First-principles data

Task: estimate the r2SCAN result for an In atom (with a share of the trapped electrons; neighbours O at 2.22, 2.28, 2.34, 2.40 and 2.43 Å; nearest metal In at 3.03 Å; 2.95 Å from the defect) at interstitial H (charge -1; as a hydroxyl; nearest metals In at 2.6 Å, In at 2.7 Å, In at 2.9 Å, Ga at 3.1 Å and In at 3.3 Å) in a-InGaZnO4 (low density, 5.53 g/cc) (remark: not checked against measurements; a learned potential made the glass; metals trap two of the electrons, and in HSE06 such forms are almost never as stable as charge +1; without the cell's charged background, about 0.2 eV higher per unit of positive charge; with the core hole its sign may differ).
Answer: initial-state ΔBE(In 1s) vs. the In mean in the defect-free film 0.27 eV and ΔEB(In 1s, initial state) with respect to the same site in the defect-free cell 0.25 eV